DFT results

formula & space group & system & method & result \\
\hline
Y$_2$Ir$_2$In & Immm & 193Ir nuclear gamma resonance (NGR) spectrum & r2SCAN & chemical isomer shift of Ir relative to iridium metal 1.24 mm/s \\
C$_{25}$H$_{30}$Cl$_2$FeN$_6$O$_8$ & P1 & - & HSE06 & calculated direct band gap 3.75 eV; calculated E$_g$ (with SOC) 3.66 eV \\
CrTeS & P3m1 & - & r2SCAN+rVV10 & bulk modulus B$_0$ 38 GPa \\
InSnSbSe & R3m & - & r2SCAN+rVV10 & ε$_1$ at 633 nm 21; imaginary permittivity ε″ at 633 nm 8.9 \\